formula  space group  case  theory  remark  maximum zone-center phonon frequency (no LO-TO splitting) [cm-1]
monoclinic Sr3Al2As3P  C2  +2.4% [100] uniaxial strain  HSE06  without LO-TO splitting  394